crystal	symmetry	case	functional	Bader charge of the W atom in charge state +4 [e]	Bader charge of the W atom in charge state +3 [e]	Bader charge of the W atom in charge state +2 [e]
inverse spinel dizinc stannate	No. 91	tungsten on the zinc site, on the 4a site with 6 O neighbours at a mean 2.13 Å	r2SCAN	3.11	2.79	2.43